Calculated properties

crystal	symmetry	case	functional	remark	electron effective mass [m0]
ordered NaTa0.5Nb0.5O3	R3	-	DFT-PBEsol	-	0.65
PtSSe3Sn	Pm	freestanding sheet, 4 monolayers	DFT-PBEsol	doubtful: the gap is so narrow that the bands may be inverted	0.60
MoSeTe	P63mc	-	PBE+D3(BJ)	-	0.49
O8SiTiZr2	I-4m2	-	DFT-PBE	-	1.62
1T-hafnium disulfide	-	-	DFT (LDA)	-	0.52
BiSbSe2Te	P2/m	sheet, 1 layer	DFT (LDA)	-	0.10
ordered Ge1.5Sn1.5N4	Pm	-	DFT (r2SCAN)	-	0.17
I6PbSrTl2	C2/m	-	GLLB-SC	-	0.41
B12AsP	R3m	-	r2SCAN+D4	-	0.35
LaSbO4	Cmc21	-	DFT-PBEsol	-	0.53
La3LuO6	Cm	-	r2SCAN+D3(BJ)	-	1.63
boron arsenide	P3m1	-	GLLB-SC	-	0.35
Sb3ScSe2Te4	Pm	-	PBE+D3(BJ)	-	0.27
Cl2CsISn	P4/mmm	-	DFT (r2SCAN)	-	0.09
HfSSe	P3m1	-	DFT (r2SCAN)	-	0.54
BiNaO6Sn2	R3	-	DFT-PBEsol	-	1.02
ordered GeS0.25Se0.25Te0.5	Pm	-	GLLB-SC	-	0.24
MoSSe	P63mc	freestanding sheet, layer count 1	DFT (LDA)	doubtful	0.53
AlInO3	C2/m	-	DFT (LDA)	-	0.27
2H-tungsten ditelluride	-	freestanding sheet, 2 monolayers	revTPSS	doubtful	0.45
Bi4I4S3Se	Pm	-	DFT (r2SCAN)	-	0.39
Al3As3In3P2Sb	P31m	-	DFT-PBE	-	0.06
AlN5Sc3Y	Cm	-	revTPSS	-	0.25
Ge4TeSe3	R3m	-	DFT (r2SCAN)	doubtful: it relaxed to a cell whose proportions differ from the given one's by over 8%	0.21